First-principles data

## Zn<sub>4</sub>Cu<sub>5</sub>Ta (P4/mmm)
r2SCAN meta-GGA results
ρλ product along the least favorable axis: 15.1 ×10⁻¹⁶ Ω m²

## Rh<sub>2</sub>Hf<sub>2</sub>La (I4/mmm)
r2SCAN meta-GGA results
ρλ product along the least favorable axis: 21.6 ×10⁻¹⁶ Ω m²

## Mo<sub>2</sub>W<sub>2</sub>Nb<sub>3</sub> (R-3m)
r2SCAN meta-GGA results
ρλ product along the least favorable axis: 8.92 ×10⁻¹⁶ Ω m²

## NbTi<sub>5</sub> (Amm2)
r2SCAN meta-GGA results
ρλ product along the least favorable axis: 23.7 ×10⁻¹⁶ Ω m²